{"formula": "K2PtH6", "sg": "Fm-3m", "xc": "DFT (PBEsol)", "density [g/cm³]": 3.583, "mean distance to the nearest neighbour [Å]": 1.915, "lattice constant a [Å]": 8.030, "mean distance from the K site to its 12 nearest neighbours [Å]": 2.862}
{"formula": "GeScSbTe4", "sg": "I-4m2", "xc": "DFT (PBE)", "density [g/cm³]": 5.706, "mean distance to the nearest neighbour [Å]": 2.954, "lattice constant a [Å]": 6.027, "lattice constant c [Å]": 12.01, "mean distance from the Sc site to its 6 nearest neighbours [Å]": 2.988}
{"formula": "SbBr3", "sg": "P63", "xc": "DFT (PBEsol)", "density [g/cm³]": 4.413, "mean distance to the nearest neighbour [Å]": 2.591, "lattice constant a [Å]": 7.020, "lattice constant c [Å]": 6.373, "mean distance from the Br site to its 2 nearest neighbours [Å]": 2.895, "measured": "SbBr3 (phase not stated): density 4.35 g/cm³ (298 K)"}
{"formula": "Ruddlesden-Popper Sr2HfO4", "sg": "I4/mmm", "xc": "DFT (PBE)", "density [g/cm³]": 6.388, "mean distance to the nearest neighbour [Å]": 2.173, "lattice constant a [Å]": 4.115, "lattice constant c [Å]": 12.83, "mean distance from the Hf site to its 6 nearest neighbours [Å]": 2.072}
{"formula": "CaMgPt3O8", "sg": "R3m", "xc": "DFT (PBE)", "density [g/cm³]": 7.758, "mean distance to the nearest neighbour [Å]": 2.071, "lattice constant a [Å]": 6.211, "lattice constant c [Å]": 14.95, "mean distance from the Mg site to its 6 nearest neighbours [Å]": 2.230}
{"formula": "CSi4", "sg": "R-3m", "xc": "DFT (PBE)", "density [g/cm³]": 2.557, "mean distance to the nearest neighbour [Å]": 2.092, "lattice constant a [Å]": 3.537, "lattice constant c [Å]": 44.72, "mean distance from the C site to its 4 nearest neighbours [Å]": 2.065}
{"formula": "zincblende HgSe", "sg": "F-43m", "case": "+4.5% biaxial strain in the (001) plane", "xc": "DFT (PBEsol)", "density [g/cm³]": 7.881, "mean distance to the nearest neighbour [Å]": 2.682, "shortest distance from Se to its first shell of neighbours [Å]": 2.682, "longest distance from Se to its first shell of neighbours [Å]": 2.682, "strain normal to the (001) plane [%]": -7.052, "measured": "unstrained HgSe (cubic, F-43m): density 8.26 g/cm³"}
{"formula": "Mg6SeSTe4", "sg": "C222", "xc": "DFT (r2SCAN)", "density [g/cm³]": 3.508, "mean distance to the nearest neighbour [Å]": 2.649, "lattice constant a [Å]": 6.260, "lattice constant b [Å]": 18.54, "lattice constant c [Å]": 6.259, "mean distance from the Mg site to its 4 nearest neighbours [Å]": 2.703}
{"formula": "ZnIn2Se4", "sg": "I-4", "xc": "DFT (r2SCAN)", "density [g/cm³]": 5.277, "mean distance to the nearest neighbour [Å]": 2.512, "lattice constant a [Å]": 5.749, "lattice constant c [Å]": 11.63, "shortest distance from In to another atom [Å]": 2.607, "measured": "density 5.44 g/cm³ (defect chalcopyrite), a = 5.711, c = 11.42 Å (defect chalcopyrite, 298 K)"}
{"formula": "PdSi", "sg": "I4/mcm", "xc": "DFT (PBEsol)", "density [g/cm³]": 5.779, "mean distance to the nearest neighbour [Å]": 2.429, "lattice constant a [Å]": 8.202, "lattice constant c [Å]": 4.596, "shortest distance from Pd to another atom [Å]": 2.429, "measured": "PdSi (Pnma): density 7.69 g/cm³"}
{"formula": "TiCr3N4", "sg": "Pm-3m", "xc": "DFT (PBEsol)", "remark": "not the ground state", "density [g/cm³]": 6.170, "mean distance to the nearest neighbour [Å]": 2.060, "lattice constant a [Å]": 4.120, "mean distance from the Cr site to its 6 nearest neighbours [Å]": 2.060}
{"formula": "WTaSe2Te2", "sg": "P3m1", "xc": "rev-vdW-DF2", "density [g/cm³]": 9.078, "mean distance to the nearest neighbour [Å]": 2.644, "lattice constant a [Å]": 3.488, "lattice constant c [Å]": 27.00, "mean distance from the Ta site to its 6 nearest neighbours [Å]": 2.693}
{"formula": "In2GaAlN4", "sg": "P3m1", "case": "P3m1 order with 30% unlike pairs", "xc": "DFT (PBEsol)", "density [g/cm³]": 6.034, "mean distance to the nearest neighbour [Å]": 1.981, "lattice constant a [Å]": 3.332, "lattice constant c [Å]": 21.89}
{"formula": "MgSnSeTe", "sg": "P-6m2", "xc": "r2SCAN+rVV10", "density [g/cm³]": 4.099, "mean distance to the nearest neighbour [Å]": 2.724, "lattice constant a [Å]": 4.485, "lattice constant c [Å]": 16.26, "mean distance from the Mg site to its 3 nearest neighbours [Å]": 2.697}
{"formula": "PtPdCo2Ge4", "sg": "Pm", "xc": "DFT (PBE)", "density [g/cm³]": 9.803, "mean distance to the nearest neighbour [Å]": 2.422, "lattice constant a [Å]": 5.467, "lattice constant b [Å]": 3.568, "lattice constant c [Å]": 6.164, "β of the conventional cell [°]": 90.04}
{"formula": "TaMo", "sg": "Pm-3m", "xc": "DFT (PBEsol)", "density [g/cm³]": 14.12, "mean distance to the nearest neighbour [Å]": 2.766, "lattice constant a [Å]": 3.194, "mean distance from the Ta site to its 8 nearest neighbours [Å]": 2.766}
{"formula": "cubic perovskite CsPbF3", "case": "+0.75% uniaxial strain along [001]", "xc": "DFT (PBEsol)", "density [g/cm³]": 5.918, "mean distance to the nearest neighbour [Å]": 2.602, "shortest distance from Pb to its first shell of neighbours [Å]": 2.399, "longest distance from Pb to its first shell of neighbours [Å]": 2.420, "mean transverse strain [%]": -0.132, "measured": "unstrained CsPbF3 (Pm-3m): density 6 g/cm³"}
{"formula": "zinc-blende GaN", "sg": "F-43m", "xc": "DFT (PBEsol)", "density [g/cm³]": 6.117, "mean distance to the nearest neighbour [Å]": 1.947, "lattice constant a [Å]": 4.497, "mean distance from the Ga site to its 4 nearest neighbours [Å]": 1.947, "measured": "density 6.095 g/cm³ (zincblende), a = 4.52 Å (β)"}
{"formula": "ThCo2Sn2", "sg": "P4/nmm", "case": "spins alternating (100) planes", "xc": "DFT (PBEsol)", "density [g/cm³]": 10.28, "mean distance to the nearest neighbour [Å]": 2.633}
{"formula": "CoPt2Si6", "sg": "P-3m1", "xc": "DFT (PBEsol)", "density [g/cm³]": 7.743, "mean distance to the nearest neighbour [Å]": 2.362, "lattice constant a [Å]": 3.939, "mean distance from the Pt site to its 8 nearest neighbours [Å]": 2.477}
{"formula": "SnReS2Te2", "sg": "P3m1", "xc": "rev-vdW-DF2", "density [g/cm³]": 7.440, "mean distance to the nearest neighbour [Å]": 2.831, "lattice constant a [Å]": 3.240, "lattice constant c [Å]": 15.33, "mean distance from the Re site to its 6 nearest neighbours [Å]": 2.423}
{"formula": "ZrVN2", "sg": "P4/mmm", "xc": "DFT (PBE)", "remark": "not the ground state", "density [g/cm³]": 6.548, "mean distance to the nearest neighbour [Å]": 2.209, "lattice constant a [Å]": 3.124, "lattice constant c [Å]": 4.422, "mean distance from the Zr site to its 6 nearest neighbours [Å]": 2.210}
{"formula": "Co2FeAl", "sg": "Cmmm", "xc": "DFT (PBEsol)", "density [g/cm³]": 7.469, "mean distance to the nearest neighbour [Å]": 2.423, "lattice constant a [Å]": 5.604, "lattice constant b [Å]": 11.26, "lattice constant c [Å]": 2.829, "shortest distance from Co to another atom [Å]": 2.411}
{"formula": "Ti2SSe2Te", "sg": "P3m1", "xc": "rVV10", "density [g/cm³]": 4.848, "mean distance to the nearest neighbour [Å]": 2.591, "lattice constant a [Å]": 3.551, "lattice constant c [Å]": 12.97, "mean distance from the Ti site to its first shell of neighbours [Å]": 2.550}